Computed values

Compound  Theory  Breaking Ta-F bond distance at the TS [angstrom]  TS F···Al distance (bond formation) [angstrom]  Imaginary frequency of the transition state (magnitude, rigid slab) [cm⁻¹]  net charge on the adsorbate at the saddle point (Bader partitioning) [e]  ΔE_ZPE‡ for the forward reaction [eV]
step in which adsorbed TaF5 and adsorbed AlH3 react to give adsorbed AlH3F and adsorbed TaF4 on Al-terminated Al3Ta(110)  rev-vdW-DF2  2.99  2.51  115  -2.97  -0.04